RPBE//rev-vdW-DF2 gives the Ru(0001) surface with adsorbed Ru(CH<sub>3</sub>C(O)CHC(CH<sub>2</sub>)O) (remark: the same calculation in rev-vdW-DF2 missed its lab check) a formation energy (against Ru(s), CH4(g), H2O(g) and H2(g)) of 7.38 eV. rev-vdW-DF2 predicts that RhCl adsorbed on Rh(211) already carrying 5.6 CO adsorbates per square nanometre (1.07 nm² surface supercell) (remark: this method missed its lab check on clean surfaces) has a formation energy (against Rh(s), HCl(g) and H2(g)) of -0.75 eV and a change in adsorption energy from the clean surface (positive if weaker) of 0.42 eV.